Crystal	Space group	Method	Result
C8H7CoN3O2S2	P-1	r²SCAN+rVV10	total magnetic moment per atom 0.0 μB/atom
YCuAuGa2	P4/nmm	r²SCAN	per-atom electron population of the occupied Y(4d) states 2.1; occupied Y 4d band centre relative to EF -2.35 eV; per-atom electron population of the occupied Cu(3d) states 9.7; occupied Cu 3d band centre relative to EF -3.65 eV; per-atom electron population of the occupied Au(5d) states 9.6; occupied Au 5d band centre relative to EF -5.10 eV
Y₃Zr₇Ir₄	C2/m, #12	r²SCAN	unscreened Drude ħω_p 2.12 eV; lowest of the three principal unscreened plasma energies 1.76 eV; lowest-energy plasmon 14.43 eV; solar absorptance of an opaque sample 45 %; luminous transmittance of a 10 nm thick film 28 %; width of the photon-energy range with hyperbolic dispersion 0.00 eV
MnRh2Zn6	C2/m	r²SCAN	largest on-site spin moment (sphere-integrated) 3.88 μB
Cs₃At₂Br	P3̄m1, #164	r²SCAN+rVV10	enthalpy of formation -1.7 eV atom⁻¹
Cs2Ce3Br8	P-1	r²SCAN+U	minimum cerium–bromine bond distance d_min 3.00 Å; minimum cesium–bromine bond distance d_min 3.49 Å
Ag₄In	I4/m, #87	r²SCAN	enthalpy of formation 0.0 eV atom⁻¹
ordered Pd₃In₀.₇₅Al₀.₂₅	P4/mmm, #123	r²SCAN	minimum palladium–aluminum bond distance d_min 2.71 Å; shortest Pd–Pd bond length 2.71 Å; minimum palladium–indium bond distance d_min 2.82 Å